Computed values

At the r²SCAN+rVV10 level, CuCd2InSe4 (I-42m) shows a shear modulus of 18 GPa and a Young's modulus of 49 GPa.

According to r²SCAN+rVV10, K4NaCl5 (R-3m) has a shear modulus of 11 GPa and a Young's modulus of 29 GPa.

At the r²SCAN level, trigonal BaCoO2 (P3121, trigonal) shows a shear modulus of 31 GPa and a Young's modulus of 83 GPa.